| crystal | case | functional | remark | ⁶⁷Zn isotropic hyperfine interaction A_iso [MHz] | ⁶⁷Zn anisotropic hyperfine constant b (A∥ = a + 2b) [MHz] |
|---|---|---|---|---|---|
| ZnO | Al-vacancy pair (Al_{Zn}–Vac_{Zn}), charge 0, spin 1/2, about C1 symmetry, nucleus: Zn with 4 O at 1.93 to 2.01 Å, 2.01 Å from the atom with the most spin | PBEsol on HSE06 geometries | the isotropic part lacks core polarization | -12.8 | 2.49 |